{"formula": "Co2PdNi6", "sg": "C2/m, #12", "case": "(001) surface, film thickness 7.1 Å", "xc": "LDA", "work function φ [eV]": 4.3}
{"formula": "La3IrPd2Sn3", "sg": "P-62m, #189", "case": "(10-10) surface, film thickness 13.1 Å", "xc": "r2SCAN+SOC", "work function φ [eV]": 2.6}
{"formula": "Ni6Ga8Al", "sg": "R-3, #148", "case": "(10-11) surface, film thickness 11.1 Å", "xc": "PBEsol", "work function φ [eV]": 4.6}
{"formula": "RuPdP", "sg": "F-43m, #216", "case": "(110) surface, film thickness 9.8 Å", "xc": "HSEsol", "work function φ [eV]": 4.9}
{"formula": "ZrNb2Mo2", "sg": "Cmcm, #63", "case": "(001) surface, film thickness 7.0 Å", "xc": "BEEF-vdW", "work function φ [eV]": 4.7}
{"formula": "HfNb2TiO8", "sg": "Cmm2", "case": "(100) surface, 10.1 Å film", "xc": "HSE06", "work function φ [eV]": 4.3}
{"formula": "ErPt", "sg": "Pnma, #62", "case": "(100) surface, film thickness 3.5 Å", "xc": "PBEsol", "work function φ [eV]": 2.5}
{"formula": "SrMgAl4", "sg": "P6/mmm", "case": "(10-10) surface, 4.0 Å film", "xc": "HSE06", "work function φ [eV]": 4.4}
{"formula": "Zr2AlC", "sg": "R-3m, #166", "case": "(11-20) surface, film thickness 6.6 Å", "xc": "HSE06", "work function φ [eV]": 3.0}
{"formula": "Au3Zn", "sg": "P-6m2, #187", "case": "(11-20) surface, film thickness 7.3 Å", "xc": "PBEsol", "work function φ [eV]": 4.8}
{"formula": "Ti2Rh", "sg": "Cmcm", "case": "(001) surface, 4.3 Å film", "xc": "PBEsol", "work function φ [eV]": 4.2}
{"formula": "FeNi5", "sg": "P4/mmm, #123", "case": "(110) surface, film thickness 5.2 Å", "xc": "LDA", "work function φ [eV]": 4.9}
{"formula": "Pd3Ni7", "sg": "C2/m", "case": "(100) surface, 19.1 Å film", "xc": "r2SCAN", "work function φ [eV]": 4.3}
{"formula": "SrMg2Bi2", "sg": "C2/m, #12", "case": "(100) surface, film thickness 9.8 Å", "xc": "PBEsol+D3(BJ)", "work function φ [eV]": 3.9}
{"formula": "YRh2B2C", "sg": "I4/mmm, #139", "case": "(100) surface, film thickness 7.5 Å", "xc": "r2SCAN", "work function φ [eV]": 4.3}
{"formula": "In2AuCoSb2", "sg": "R-3m, #166", "case": "(11-20) surface, film thickness 8.9 Å", "xc": "TM", "work function φ [eV]": 4.5}
{"formula": "Ir5Co4", "sg": "I4/mmm, #139", "case": "(110) surface, film thickness 11.0 Å", "xc": "r2SCAN+rVV10", "remark": "not the ground state", "work function φ [eV]": 5.0}
{"formula": "VNi2Zn", "sg": "P4/mmm, #123", "case": "(110) surface, film thickness 7.2 Å", "xc": "LDA", "work function φ [eV]": 4.8}
{"formula": "Sc2SeS", "sg": "R3m", "case": "(11-20) surface, 7.3 Å film", "xc": "mTASK", "work function φ [eV]": 2.3}
{"formula": "ScPt2Si", "sg": "Cmcm, #63", "case": "(110) surface, film thickness 10.3 Å", "xc": "mBEEF", "work function φ [eV]": 5.1}
{"formula": "MoPd8", "sg": "I4/mmm, #139", "case": "(100) surface, film thickness 8.2 Å", "xc": "TM", "work function φ [eV]": 4.9}
{"formula": "Y5PdIn4", "sg": "P4/mmm, #123", "case": "(101) surface, film thickness 6.9 Å", "xc": "HSE06", "work function φ [eV]": 3.6}
{"formula": "W2Mo3", "sg": "I4/mmm, #139", "case": "(110) surface, film thickness 4.4 Å", "xc": "r2SCAN", "work function φ [eV]": 4.5}
{"formula": "Hf6N5", "sg": "C2/m, #12", "case": "(110) surface, film thickness 13.7 Å", "xc": "AM05", "work function φ [eV]": 2.9}
{"formula": "CoCrAs2", "sg": "Pmn21", "case": "(100) surface, 3.5 Å film", "xc": "HSE06", "work function φ [eV]": 4.9}
{"formula": "Ag2Sn", "case": "(100) thin film, approx. thickness 7 Å, Bi instead of the outermost Sn", "xc": "LDA", "work function φ [eV]": 4.6}
{"formula": "Ag4In5", "sg": "C2/m, #12", "case": "(100) surface, film thickness 15.0 Å", "xc": "HSE06", "work function φ [eV]": 4.1}
{"formula": "Hf4AuGeN2", "sg": "P-6m2", "case": "(11-20) surface, 4.8 Å film", "xc": "HSE06", "work function φ [eV]": 3.4}
{"formula": "Zr5Ru4Cu", "sg": "P4/mmm", "case": "(110) surface, 9.1 Å film", "xc": "WC", "work function φ [eV]": 3.7}
{"formula": "HfNi2Si2", "sg": "I4/mmm, #139", "case": "(100) surface, film thickness 3.7 Å", "xc": "r2SCAN", "work function φ [eV]": 4.5}
{"formula": "HfTaSe", "sg": "P4/nmm, #129", "case": "two-dimensional structure, 3L", "xc": "rVV10", "work function φ [eV]": 4.2}
{"formula": "IrRhAl4", "sg": "C2/m, #12", "case": "(010) surface, film thickness 5.4 Å", "xc": "optB88-vdW", "work function φ [eV]": 4.9}